Computed values

PET-OMat-S (machine-learned potential) predicts that an isolated sheet of gallium selenide (+2.25% in-plane biaxial strain) has an energy relative to the unstrained cell of 8.072 meV/atom and a mean in-plane stress, positive in tension of 1.711 N/m.